First-principles data

crystal, space group, theory, elastic stiffness coefficient c33 [GPa], elastic stiffness coefficient c44 [GPa], ν_H
TiSSe, P-3m1, rev-vdW-DF2, 38.56, 5.81, 0.305